HSE06 on r²SCAN geometries predicts that anatase TiO2 (I41/amd) with Ta on 6.25% of the Ti sites (1.8×10²¹ cm⁻³) (periodic array of neutral dopants, at the undoped r2SCAN lattice, no spin-orbit coupling) (remark: this method missed its lab check) has an optical effective mass along the c axis (undoped host, rigid bands, same electron concentration) of 10.8 m0 and an optical effective mass normal to c of the undoped host at the same electron density in the rigid-band approximation of 0.698 m0. r2SCAN gives rutile GeO2 (P42/mnm) with Cl on 2.08% of the O sites (1.5×10²¹ cm⁻³) (periodic array of neutral dopants, at the undoped r2SCAN lattice, no spin-orbit coupling) (remark: the same calculation in HSE06 missed its lab check) an optical effective mass along the c axis (undoped host, rigid bands, same electron concentration) of 0.430 m0 and an optical effective mass normal to c of the undoped host at the same electron density in the rigid-band approximation of 0.530 m0. TASK on r²SCAN geometries predicts that SnO2:Br (P42/mnm, 1.04% of O sites, [Br] = 5.7×10²⁰ cm⁻³) (neutral dopants in a periodic supercell, undoped r2SCAN lattice parameters, C2v site symmetry, without SOC) (remark: the same calculation in HSE06 missed its lab check; another form is close in energy, and other methods may prefer it) has an optical effective mass along the c axis (undoped host, rigid bands, same electron concentration) of 0.317 m0 and an optical effective mass normal to c of the undoped host at the same electron density in the rigid-band approximation of 0.383 m0. TASK on r²SCAN geometries predicts that ZnO (space group P63mc) with 1.39% Br occupancy of the O sites (5.9×10²⁰ Br atoms per cm³) (periodic dopants in charge state q = 0, undoped lattice parameters from r2SCAN, w/o SOC) (remark: the same calculation in HSE06 missed its lab check) has an optical effective mass along the c axis (undoped host, rigid bands, same electron concentration) of 0.386 m0 and an optical effective mass normal to c of the undoped host at the same electron density in the rigid-band approximation of 0.404 m0. r2SCAN predicts that crystalline GaAlAs2 (P-4m2) with 3.4×10²⁰ cm⁻³ of S impurities at 1.56% As-site occupancy (ordered alloy, periodically repeated neutral dopants, lattice constants fixed at the undoped r2SCAN values, no SOC) (remark: the same calculation in HSE06 missed its lab check) has an optical effective mass along the c axis (undoped host, rigid bands, same electron concentration) of 0.337 m0 and an optical effective mass normal to c of the undoped host at the same electron density in the rigid-band approximation of 0.254 m0. HSE06 on r²SCAN geometries predicts that GaAlAs2:Be (P-4m2, 12.5% of Ga sites, [Be] = 1.4×10²¹ cm⁻³) (ordered alloy, periodically repeated neutral dopants, lattice constants fixed at the undoped r2SCAN values, no SOC) (remark: this method missed its lab check) has a rigid-band optical effective mass of the undoped host along the c axis at the same hole density of 0.493 m0 and a rigid-band in-plane (⊥ c) optical effective mass of the undoped host at the same hole density of 0.495 m0. r2SCAN predicts that crystalline InAlP2 (P-4m2) with 6.8×10²⁰ cm⁻³ of Si impurities at 6.25% Al-site occupancy (ordered alloy, periodically repeated neutral dopants, lattice constants fixed at the undoped r2SCAN values, no SOC) (remark: the same calculation in HSE06 missed its lab check) has an optical effective mass along the c axis (undoped host, rigid bands, same electron concentration) of 0.335 m0 and an optical effective mass normal to c of the undoped host at the same electron density in the rigid-band approximation of 0.499 m0. LAK on r²SCAN geometries predicts that GaAlAs2 (P-4m2) with Mg on 12.5% of the Al sites (1.4×10²¹ cm⁻³) (ordered alloy, periodic array of neutral dopants, at the undoped r2SCAN lattice, no spin-orbit coupling) (remark: the same calculation in HSE06 missed its lab check) has a rigid-band optical effective mass of the undoped host along the c axis at the same hole density of 0.527 m0 and a rigid-band in-plane (⊥ c) optical effective mass of the undoped host at the same hole density of 0.525 m0.